Task: estimate the PET-OMAD-S (machine-learned potential) result for CaYAl₈ (Cmmm, #65) (+2.4% uniaxial strain along [010]).
Answer: ΔE vs. the undeformed cell 2.306 meV atom⁻¹ and uniaxial stress (+ tensile, − compressive) 1.487 GPa

Task: estimate the r2SCAN+rVV10+SOC result for TlAsF6 (R-3).
Answer: electron effective mass 0.88 m_0